TaC (Fm-3m, cubic), copper atoms randomly occupying tantalum lattice sites, 24% of Ta sites, equivalent to 12.0 per 100 total lattice sites by PBEsol (remark: not fully relaxed) => mass per unit volume 12.6 g/cm^3, (V − V_perfect)/V_perfect at equal number of lattice sites (uncertainty ≥ 0.5 pp) -1.1 %
Al3Sc (Pm-3m, cubic), phosphorus atoms randomly occupying aluminum lattice sites, 4% of Al sites, equivalent to 2.9 per 100 total lattice sites by PBEsol => mass per unit volume 3.12 g/cm^3, (V − V_perfect)/V_perfect at equal number of lattice sites (uncertainty ≥ 0.5 pp) -0.7 %
TiSi2 (Fddd), randomly placed Mo atoms on Ti sites, 6.2 per 100 lattice sites, or 19% of the Ti sites by PBEsol => mass per unit volume 4.58 g/cm^3, (V − V_perfect)/V_perfect at equal number of lattice sites (uncertainty ≥ 0.5 pp) -0.9 %
LaSi2 (I4_1/amd, tetragonal), chemical (antisite) disorder, long-range atomic order 0.74, ordered limit 1, random limit 0 by PBEsol (remark: from only two cells; the lattice partly rebuilt itself on relaxing; a cell changed shape, which a film might not allow; not fully relaxed) => mass per unit volume 5.00 g/cm^3, (V − V_perfect)/V_perfect at equal number of lattice sites (uncertainty ≥ 0.5 pp) 2.7 %